With PBEsol on r²SCAN geometries, we obtain for Bi at an W site in a-WSi2 (average over sites) (remark: not checked against measurements; a learned potential made the glass; some hops don't start from their lowest state; some hops differ from the host atom's; other atoms move most in some hops; some hops end in hardly any well; sites were chosen for an easy hop of the host's atom) an activation energy of the vacancy hop relative to that of W itself (difference in barriers minus vacancy binding) of -2.59 eV.